Computed values

crystal, space group, system, method, result
HfSSe, C2/m, on the lattice of PtSSe, r2SCAN+SOC, D(E) averaged from about 0.2 eV below to about 0.2 eV above E_F 0.025 states/eV per atom
Hf2N2Se, Immm, -, MACE-MPA-0+D3(BJ) (machine-learned potential), G_H 55.36 GPa; Young's modulus E in the Hill approximation 142.9 GPa; ν_VRH 0.291; polycrystalline P-wave velocity 4.568 km s⁻¹; transverse elastic wave velocity in the polycrystal 2.481 km s⁻¹; Debye temperature from elastic wave velocities 319.7 K